DFT results

We ran LAK on r2SCAN geometries on an O atom (bonded to 2 In, 1 Ga and 1 Zn at 1.85 to 2.31 Å) in a-InGaZnO4 (cooling rate 3 K/ps) (defect-free, melt-quenched sample 4) (remark: such values missed their lab check; a learned potential made the glass) and found that its ¹⁷O QCC (C_Q) is 2.48 MHz.